DFT results

Q: What does r²SCAN+D3(BJ) give for an Y₄N₂STe₂(110) slab (C2/m, No. 12) (11.1 Å slab)?
A: The VBM depth below vacuum is 4.98 eV.

Task: estimate the DFT (PBEsol) result for the (100) surface of K5H4F (Immm) (7.8 Å film).
Answer: VBM depth below vacuum 3.43 eV